Computed values

PdSi (space group Pnma), Si on Pd's site
functional: r2SCAN
Ω$_{rel}$ (supercell size: 96 sites): 4.2 Å³
Bader charge on the Si antisite: 0.16 e

A-type lanthanum oxide, substitutional Cr on the La site (Cr$_\text{La}$), ground-state structure at each charge state q
functional: r2SCAN
remark: not checked against measurements
relaxation volume (charge state +1, electron reservoir at the VBM): -1.6 Å³
relaxation volume for q = +1, E$_{F}$ at the CBM: -1.3 Å³

B2 ruthenium aluminide, substitutional Sb on the Al site (Sb$_\text{Al}$)
functional: r2SCAN
remark: not checked against measurements
relaxation volume: 6.2 Å³
strain derivative of the formation energy under tensile biaxial strain in the (001) plane: -91 meV/%
strain derivative of the defect formation energy under uniaxial tension along [100]: -31 meV/%

4H-silicon carbide, substitutional Zn on the Si site (Zn$_\text{Si}$), ground-state structure at each charge state q
functional: DD-r2SCAN
remark: the spin is unsure; not checked against measurements
relaxation volume ΔV$_{rel}$ of the 0 charge state: 5.0 Å³
dE_f/dε for biaxial strain in the (001) plane, tension positive, q = 0: -64 meV/%
formation energy change per unit tensile strain under [100] uniaxial stress, defect charge 0: -25 meV/%

w-aluminum nitride, substitutional Ag on the Al site (Ag$_\text{Al}$), ground-state structure at each charge state q
functional: r2SCAN
remark: not checked against measurements
relaxation volume (charge state -2, electron reservoir at the VBM): 11.2 Å³
relaxation volume for q = -2, E$_{F}$ at the CBM: -2.3 Å³
formation energy shift per percent of tensile biaxial (001) strain, q = -2, at E$_{F}$ = E$_{V}$: -426 meV/%
strain derivative of the defect formation energy under uniaxial tension along [100], charge state -2, Fermi level at the VBM: -152 meV/%

diamond cubic Si (space group Fd-3m), Ta on Si's site, in its lowest form at each charge
functional: HSE06
relaxation volume (charge state -1, electron reservoir at the VBM): 9.8 Å³
relaxation volume for q = -1, E$_{F}$ at the CBM: 12.6 Å³
formation energy shift per percent of tensile biaxial (001) strain, q = -1, at E$_{F}$ = E$_{V}$: -75 meV/%
strain derivative of the defect formation energy under uniaxial tension along [110], charge state -1, Fermi level at the VBM: -35 meV/%

low quartz (silica), B–C defect pair (B$_\text{Si}$–C$_\text{O}$), ground-state structure at each charge state q
functional: HSE06
remark: not checked against measurements
relaxation volume (charge state -1, electron reservoir at the VBM): -1.3 Å³
relaxation volume for q = -1, E$_{F}$ at the CBM: -18.2 Å³

cubic yttrium oxide, H in an interstitial position (H$_\text{i}$), ground-state structure at each charge state q
functional: r2SCAN
remark: not checked against measurements
relaxation volume (charge state +1, electron reservoir at the VBM): 2.6 Å³
relaxation volume for q = +1, E$_{F}$ at the CBM: 7.0 Å³
minimum dE_f/dε over defect orientations for biaxial tensile strain in the (001) plane, q = +1, E$_{F}$ at the VBM: -44 meV/%
upper bound over defect orientations of the formation energy change per unit tensile biaxial strain in the (001) plane, charge +1, Fermi level at VBM: 15 meV/%
dE_f/dε for uniaxial stress ∥ [110] (ε > 0 in tension, q = +1, E$_{F}$ = E$_{VBM}$, min. over orientations): -29 meV/%
max ∂E$_{form}$/∂ε for [110] uniaxial stress, tension positive, maximum taken over orientations, charge state q = +1, ε$_{F}$ = VBM: 17 meV/%

L12 scandium trialuminide, substitutional P on the Sc site (P$_\text{Sc}$)
functional: PBEsol
remark: not checked against measurements
relaxation volume: 3.8 Å³
(dE_f/dε_∥)_min over orientations, (001) biaxial strain, tension positive: -74 meV/%
biaxial strain coefficient of the defect formation energy ((001) plane, tensile positive), highest value over all orientations: -15 meV/%
dE_f/dε for uniaxial stress ∥ [100] (ε > 0 in tension, min. over orientations): -30 meV/%
strain derivative of the defect formation energy for uniaxial stress along [100] (tensile strain positive), maximum over defect orientations: 18 meV/%

baddeleyite (zirconia), H in an interstitial position (H$_\text{i}$), ground-state structure at each charge state q
functional: DD-r2SCAN
remark: not checked against measurements
relaxation volume (charge state -1, electron reservoir at the VBM): 4.5 Å³
relaxation volume for q = -1, E$_{F}$ at the CBM: 4.2 Å³
formation energy shift per percent of tensile biaxial (001) strain, q = -1, at E$_{F}$ = E$_{V}$: -86 meV/%
strain derivative of the defect formation energy under uniaxial tension along [100], charge state -1, Fermi level at the VBM: -89 meV/%

monoclinic hafnium oxide, F–Sn defect pair (F$_\text{O}$–Sn$_\text{Hf}$), ground-state structure at each charge state q
functional: r2SCAN
remark: not checked against measurements
relaxation volume (charge state +1, electron reservoir at the VBM): -0.5 Å³
relaxation volume for q = +1, E$_{F}$ at the CBM: 0.4 Å³
formation energy shift per percent of tensile biaxial (001) strain, q = +1, at E$_{F}$ = E$_{V}$: 32 meV/%
strain derivative of the defect formation energy under uniaxial tension along [100], charge state +1, Fermi level at the VBM: 38 meV/%

TiAl3 (space group I4/mmm), N trapped at a vacancy of Ti, N next to 4 Al and 1 Ti
functional: r2SCAN
remark: rough, from a coarse k-mesh
relaxation volume: -1.4 Å³

diamond (carbon), O–O defect pair (O$_\text{C}$–O$_\text{C}$), ground-state structure at each charge state q
functional: DD-r2SCAN
remark: the spin is unsure
relaxation volume ΔV$_{rel}$ of the 0 charge state: 6.0 Å³
biaxial strain coefficient of the defect formation energy ((001) plane, tensile positive), lowest value over all orientations, charge state 0: -449 meV/%
maximum dE_f/dε over defect orientations for biaxial tensile strain in the (001) plane, charge state 0: -44 meV/%
strain derivative of the defect formation energy for uniaxial stress along [110] (tensile strain positive), charge state 0, minimum over defect orientations: -279 meV/%
rate of change of the formation energy with uniaxial-stress tensile strain along [110], q = 0, highest value over orientations: 131 meV/%

magnesium oxide (space group No. 225), Li–vacancy defect pair (Li$_\text{Mg}$–Va$_\text{Mg}$), ground-state structure at each charge state q
functional: r2SCAN
remark: not checked against measurements
relaxation volume ΔV$_{rel}$ of the 0 charge state: 3.7 Å³

IGZO (space group No. 10), N–F defect pair (N$_\text{O}$–F$_\text{i}$), ordered cations, ground-state configuration in each charge state
functional: HSE06
remark: the pair may not be bound; not checked against measurements
relaxation volume (charge state -2, electron reservoir at the VBM): 8.4 Å³
relaxation volume for q = -2, E$_{F}$ at the CBM: 1.0 Å³
formation energy shift per percent of tensile biaxial (001) strain, q = -2, at E$_{F}$ = E$_{V}$: -236 meV/%
strain derivative of the defect formation energy under uniaxial tension along [100], charge state -2, Fermi level at the VBM: -48 meV/%

titanium disilicide (space group No. 70), substitutional Fe on the Ti site (Fe$_\text{Ti}$), lattice parameters ordered a < b < c
functional: r2SCAN
remark: it's magnetic in only some functionals
Ω$_{rel}$ (supercell size: 192 sites): -6.6 Å³
distance from the point-defect atom to the closest silicon atom: 2.49 angstrom
net atomic charge of the Fe defect atom from Bader analysis: 0.14 e
m$_{loc}$(Fe defect), sign relative to the total moment of the cell: 2.02 Bohr magnetons